Compound  System  Theory  Length of the newly formed Si-Si bond in the product [Å]  d_H-Si (new bond, final state) [Å]
H/Si(110) surface, H-covered everywhere but the reaction site  reaction Si2H6(g) → Si2H5* + H* (dissociative adsorption) at two top atoms that surface each other across a trough (bare Si and bare Si), 1.25 nm² cell  r²SCAN+rVV10  2.37  1.49